Simulation summary

* beta1-Cu3Al [Fm-3m], vanadium substituting for Al, 1/8 substitution: r2SCAN+rVV10 (remark: doubtful) net spin moment of the cell 3.051 μB